Simulation summary

r²SCAN+rVV10 gives VPt2Al in Fm-3m a theoretical band gap Eg of 0.00 eV. LDA gives Ta4AgPd5 in Cmmm an electronic density of states near the Fermi level (within about 0.2 eV) of 0.630 states/eV per atom. vdW-DF2 predicts that FeSi in Pm-3m has a theoretical band gap Eg of 0.00 eV. In the lab, FeSi (cubic) shows a band gap of 0.06 eV (approximate, at or below 100 K; gap disappears on warming). SevenNet-0 (machine-learned potential) gives Pb3In2O5Se in P4/mmm (remark: doubtful: the cell is unstable against strain in DFT) an elastic stiffness constant C11 of 116.3 GPa, an elastic stiffness constant C12 of 114.3 GPa, an elastic stiffness constant C13 of 67.13 GPa, an elastic stiffness constant C33 of 80.25 GPa and an elastic stiffness constant C44 of -12.47 GPa. HSE06+D3 predicts that GeH3Cl (germyl chloride) in Cmc21 (at 1.5 GPa) has a distance from H to its farthest first-shell neighbor of 1.511 angstrom and a change in cell volume of -14.44 %. GGA-PBEsol predicts that Ba2PbS3 in P-3m1 has a formation energy from the elements of -1.61 eV atom⁻¹. HSE predicts that ordered LuAl0.5Ga0.5WO6 in P-3 has a theoretical band gap Eg of 4.99 eV. PBEsol+SOC gives CoGe (cobalt monogermanide) in Pnma (on the lattice of CoSi) an electronic density of states near the Fermi level (within about 0.4 eV) of 0.586 states/eV per atom, a largest local magnetic moment (spin contribution) of 0.113 Bohr magnetons and a maximum magnitude of the site-projected orbital moment of 0.005 Bohr magnetons. HSE gives Ge3SeTe2 in P3m1 (-1.2% biaxial strain in the (0001) plane) a unit-cell edge length a of 4.049 angstrom, a lattice constant c of 10.89 angstrom, a mass per unit volume of 5.926 g/cm^3, a mean NN distance of 2.739 angstrom, a min. Se–1NN distance of 2.655 angstrom and a distance from Se to its farthest first-shell neighbor of 3.157 angstrom. PET-MAD-S 1.6 (machine-learned potential) predicts that Be2Zn3Se4Te in R3m has a V/N of 21.6 Å³ per atom. GGA-PBEsol gives CaAu2AlS4 in I-42m an electronic density of states near the Fermi level (within about 0.2 eV) of 0.261 states/eV per atom. PET-OMat-S (machine-learned potential) predicts that Pd2CuSn in P4/mmm has a formation energy from the elements of -0.38 eV atom⁻¹. MACE-MPA-0 (machine-learned potential) gives AcHgO6I in P312 a formation energy from the elements of -1.41 eV atom⁻¹. r²SCAN+D3(BJ) predicts that InHOSe in P21/m (on the lattice of LuHOSe) has a theoretical Eg (direct) of 0.291 eV. GGA-PBEsol predicts that CsPbBiBr6 in P312 has a formation energy from the elements of -1.19 eV atom⁻¹. GW (G₀W₀@r²SCAN) gives Al2CO (aluminum monoxycarbide) in R-3m (+0.75% biaxial strain in the (10-10) plane) a theoretical band gap Eg of 2.06 eV.